With r²SCAN, we obtain for the (11-20) facet of rhombohedral BaVF6 [R-3] (d_slab = 3.7 Å) a maximum atom-resolved spin moment of 0.966 μB.
Calculations on Ge substituting for P in KNbP2O8 [C2/c] (1 in 8) with LDA (remark: doubtful: differences from other cells or methods may come from unequal k-meshes, smearings or other settings) yield a maximum atom-resolved spin moment of 0.395 μB.
Calculations on a neutral cadmium monovacancy in hexagonal KCdCO3F [P-6c2] (42-atom supercell) with optB88-vdW yield a maximum atom-resolved spin moment of 0.165 μB.
With GGA-PBEsol, we obtain for the (100) facet of tetragonal EuCoGe3 [I4mm] (d_slab = 6.4 Å) a maximum atom-resolved spin moment of 6.752 μB.
Calculations on triclinic ZnVO3 [P-1] with vdW-DF-C09 yield a maximum atom-resolved spin moment of 0.947 μB.
With TM, we obtain for rhombohedral ZnReF6 [R-3] a maximum atom-resolved spin moment of 2.482 μB.
Calculations on triclinic VP2O7 [P1] with r2SCAN+rVV10 yield a maximum atom-resolved spin moment of 0.784 μB.
With TASK, we obtain for cubic HoOH [F-43m] a maximum atom-resolved spin moment of 3.867 μB.
Calculations on a neutral carbon monovacancy (site 1 of 2) in orthorhombic C3N [Cmmm] (32-atom supercell) with HLE16 (remark: doubtful: differences from other cells or methods may come from unequal k-meshes, smearings or other settings) yield a maximum atom-resolved spin moment of 0.742 μB.
With r²SCAN, we obtain for tetragonal Cs2VF4 [I4/mmm] (remark: not the ground state) a maximum atom-resolved spin moment of 2.418 μB.
With r2SCAN+D3(BJ)-ATM, we obtain for the (001) facet of orthorhombic In2VO5 [Cmcm] (d_slab = 15.4 Å) a maximum atom-resolved spin moment of 0.875 μB.
With r²SCAN, we obtain for magnesium-site rhenium (4-fold site) in orthorhombic Mg2SiO4 [Cmc2_1] (sublattice concentration 1/12) (remark: doubtful) a maximum atom-resolved spin moment of 1.647 μB.
With HSE12s, we obtain for YMoO3 [Pnma] (remark: not the ground state) a maximum atom-resolved spin moment of 1.976 μB.
With HSE06, we obtain for antiperovskite Sm3InN a maximum atom-resolved spin moment of 5.110 μB.
With r2SCAN+D3(BJ)-ATM, we obtain for the (100) facet of orthorhombic K2AgVSe4 [Fddd] (d_slab = 7.3 Å) a maximum atom-resolved spin moment of 2.111 μB.
With TM, we obtain for the (001) surface of Cd2CuP2O8 [P-1] (19.5 Å film) a maximum atom-resolved spin moment of 0.655 μB.
Calculations on V substituting for Al in Al2O3 [Pbcn] (12.5% V) with HSE06 (remark: doubtful) yield a maximum atom-resolved spin moment of 1.617 μB.
Calculations on rhombohedral RbHoS2 [R-3m] with HLE16 (remark: not the ground state) yield a maximum atom-resolved spin moment of 3.338 μB.
With HSE03, we obtain for Mn2SnF6 [P-31m] a maximum atom-resolved spin moment of 4.469 μB.
Calculations on tetragonal K2MnCl4Br2 [I4/mmm] with HSE06 yield a maximum atom-resolved spin moment of 3.319 μB.
Calculations on Ru substituting for Cu in 3R beta-CuCNS [R3m] (1 in 8) with r²SCAN (remark: doubtful) yield a maximum atom-resolved spin moment of 1.681 μB.
With r²SCAN, we obtain for the (110) surface of NpO2 [Fm-3m] (3.8 Å film) a maximum atom-resolved spin moment of 2.997 μB.
With GGA-PBEsol, we obtain for a neutral nickel monovacancy in orthorhombic AgNi2GaF8 [Cmmm] (24-atom supercell) a maximum atom-resolved spin moment of 1.757 μB.
With SCAN, we obtain for the (11-20) surface of CuCrS2 [R3m] (6.9 Å film) a maximum atom-resolved spin moment of 2.978 μB.